* Nb₃W₃Ga₂ in No. 155, biaxially strained by +1.5% in the (112̄0) plane: r²SCAN DOS near E_F (about ±0.2 eV) 0.971 states/eV per atom
* HgZnSe2 in Cm, Pm order with 50% unlike pairs: HSE06 configurational energy (R3m ordering taken as zero) 0.000 meV per atom